Computed values

MgLa₂HfO₆ (112̄0) (R3̄), 11.4 Å film by PBEsol (remark: doubtful: the reference from which the result counts may be unsound) → surface energy 1.1 J/m²
CaAlF₆ (0 0 1) (Fm3̄m), 8.1 Å film by r2SCAN-L (remark: doubtful: it includes the strain energy of another functional's geometry) → surface energy 0.3 J/m²
Ti4Ta4W3 (C2/m), (110) surface, 4.5 Å film by r2SCAN → surface energy 2.7 J/m²
HfTiNbN₃ (112̄0) (P3m1), 7.7 Å film by SevenNet-0 (machine-learned potential) → surface energy 2.1 J/m²
GeSiCSn (0 1 0) (Pmm2), 5.6 Å film by r2SCAN → surface energy 1.3 J/m²
Ni₂Si (1 0 0) (P4/nmm), 5.1 Å film by LDA (remark: doubtful: it includes the strain energy of another functional's geometry) → surface energy 2.3 J/m²
TaWSi₄ (1 1 0) (P4/mmm), 11.4 Å film by r2SCAN → surface energy 2.4 J/m²
ZrAuZn₂ (1 1 0) (Fm3̄m), 4.5 Å film by PET-OMAD-S (machine-learned potential) → surface energy 1.2 J/m²
Y₂FeC₂ (0 0 1) (C2/m), 22.5 Å film by MACE-MPA-0 (machine-learned potential) → surface energy 1.8 J/m²
Ti2NbPd8 (C2/m), (001) surface, 12.0 Å film by HSE06 (remark: doubtful: it includes the strain energy of another functional's geometry) → surface energy 1.8 J/m²
ScPd₂Ga (1 1 0) (Fm3̄m), 20.0 Å film by LDA (remark: doubtful: it includes the strain energy of another functional's geometry) → surface energy 1.5 J/m²
Rb₂LiRhH₆ (112̄0) (P3̄m1), 11.8 Å film by LDA (remark: doubtful: it includes the strain energy of another functional's geometry) → surface energy 0.3 J/m²
MgIn₂ (0 0 1) (C2/c), 6.9 Å film by r2SCAN → surface energy 0.7 J/m²
RhCu₃Ga₃ (0001) (P6₃/m), 4.1 Å film by PET-MAD-S 1.6 (machine-learned potential) → surface energy 1.2 J/m²
MoCoNi₂Si₅ (1 0 0) (Imm2), 7.6 Å film by HSE06 (remark: doubtful: it includes the strain energy of another functional's geometry) → surface energy 1.7 J/m²
Rh₂AgZn₃ (0 1 0) (Cmmm), 19.0 Å film by r2SCAN → surface energy 1.8 J/m²
HfNb₁₁ (0 1 0) (Cmmm), 20.9 Å film by r2SCAN+SOC (remark: doubtful: it includes the strain energy of another functional's geometry) → surface energy 2.2 J/m²
FrKCl₂ (112̄0) (R3̄m), 7.0 Å film by r2SCAN+D3(BJ) → surface energy 0.3 J/m²
Co₃Sn₄ (0001) (R3̄m), 8.8 Å film by LDA (remark: doubtful: it includes the strain energy of another functional's geometry) → surface energy 0.9 J/m²
Zr₃IrGa₅ (101̄0) (P6̄2m), 23.0 Å film by r2SCAN+SOC (remark: doubtful: it includes the strain energy of another functional's geometry) → surface energy 1.5 J/m²
NiAu₅ (1 0 0) (C2/m), 17.5 Å film by HSE06 (remark: doubtful: it includes the strain energy of another functional's geometry) → surface energy 1.0 J/m²
HgS (1 0 1) (P4₂/mnm), 14.4 Å film by HSEsol+SOC (remark: doubtful: it includes the strain energy of another functional's geometry) → surface energy 0.2 J/m²
CoNiCu (P4/nmm), (100) surface, 3.7 Å film by rev-vdW-DF2 (remark: doubtful: it includes the strain energy of another functional's geometry) → surface energy 2.4 J/m²
Sn₃BiTe₄ (101̄0) (R3̄m), 4.0 Å film by r2SCAN (remark: doubtful: the cells may differ in a second way, such as a distortion that only some of them made, so their differences needn't come from the stated change) → surface energy 0.3 J/m²